1. (101) surface of α-cristobalite SiO2 with 4.9 single Si-OH groups per nm², tricarbonyl(trimethylenemethane)ruthenium adsorbed on a full inhibitor layer of (dimethylamino)trimethylsilane (bound by SiMe3(NMe2) + H* → SiC3H9* + C2H7N; 2.5 per nm²), less one molecule per cell,, 1.63 nm² cell: r2SCAN+rVV10 closest O···H contact, O of the molecule to H of the surface 2.27 Å, precursor Ru height above the top non-hydrogen atom of the undisturbed layer 0.5 Å, Bader net charge of the adsorbate 0.01 e